First-principles data

[rev-vdW-DF2] COOH adsorbed on Ru(0001) precovered with 9.8 CO per nm², 1.02 nm² cell (remark: this method missed its lab check on clean surfaces): formation energy relative to H2O(g), CH4(g) and H2(g) = 1.25 eV, E_ads − E_ads(clean surface), positive if weaker = 0.23 eV
[LAK on r²SCAN geometries] amorphous oxide with a metal composition of In:Ga:Zn = 4:2:3, Ga atom (bonded to 6 O; to 5 O without the defect; 2.50 Å from the defect) at interstitial H (charge +1; as a hydroxyl; nearest metals Ga at 2.5 Å, In at 2.5 Å, In at 2.6 Å, Ga at 2.7 Å and In at 2.8 Å) (remark: such values missed their lab check; a learned potential made the glass): ⁷¹Ga quadrupole coupling constant (C_Q) = 13.2 MHz
[r²SCAN+rVV10] Co_5 on unpassivated Si(100) p(2×2) (buckled-dimer reconstruction), lowest form found, unreacted with the surface (remark: this method missed its lab check; an atom lies within the surface; may include a change of the surface itself; rests on an intact structure that is metastable against reacting with the surface; its magnetic state differs between methods): single-atom removal energy, referenced to an isolated adatom on the surface = 0.41 eV
[r²SCAN-D4//PBE0-D3(BJ)] gas-phase reaction NbH5 → NbH4 + H (remark: not checked against measurements): bond dissociation enthalpy (BDE) at 298 K = 235.0 kJ/mol
[DFT-PBEsol] (Al, Nb) co-doped monoclinic HfO2 (P21/c) with 3.12% Al and 3.12% Nb on the cation sites, stress-free, one quasi-random Hf30AlNbO64 cell: average low-frequency dielectric constant at constant strain = 18.8, smallest principal static relative permittivity, strain-clamped = 15.4, middle principal static relative permittivity at fixed strain = 19.5, highest principal static relative permittivity at constant strain = 21.4
[BEEF-vdW on rev-vdW-DF2 geometries] unmodified tantalum (110), ordered monolayer of the phosphonic acid C12H27O3P (R-PO(OH)2 → RPO3* + H2, R = dodecyl), 3.72 molecules per nm², 2 per cell (remark: this kind of calculation missed its lab check; such changes were mostly too negative): work function shift ΔΦ on coating = -2.33 eV
[RPA@PBEsol//r²SCAN+rVV10] Cl atom adsorbed on the clean Mo(110) surface, coverage 0.89 per nm² (remark: not checked against measurements): adsorbate binding energy Eb (more negative = stronger binding) = -3.99 eV
[r²SCAN+rVV10] TiF4/m-ZrO2(-111) (clean surface), coverage 0.75 per nm², intact: net Bader charge of the adsorbate = -0.38 e, ΔE_vac on adsorption = 0.76 eV